[transition-state theory on HSE06-D3(BJ)//r2SCAN+rVV10] (101) face of α-cristobalite (SiO2) bearing 4.9 single silanols (≡Si–OH) per square nanometre, reaction O-Zr(NMe2)3* + N2H4 → O-Zr(NMe2)2(NHNH2)* + HNMe2 (co-reactant's ligand exchange; following O-H* + Zr(NMe2)4 → O-Zr(NMe2)3* + HNMe2; the grafted Zr is bonded to one O and one OH of the surface), cell area 1.63 nm² (remark: r2SCAN+rVV10 missed its lab check on barriers; a barrierless path may exist; the starting surface has a lower form): log10 of the rate constant of crossing the barrier in s⁻¹ (from the adsorbed state, 100 °C) = 5.2, log10 of the rate constant of crossing the barrier in s⁻¹ (from the adsorbed state, 200 °C) = 6.9, log10 of the rate constant of crossing the barrier in s⁻¹ (from the adsorbed state, 300 °C) = 8.0, log10 of the rate constant of crossing the barrier in s⁻¹ (from the adsorbed state, 400 °C) = 8.7